Computed values

W2CoPt (Pmm2) was studied in r²SCAN, where its atomic volume equals 14.2 Å3/atom. CdSnO2 (P21/m) was studied in HSE06@PBE, where its calculated min. direct gap equals 1.701 eV.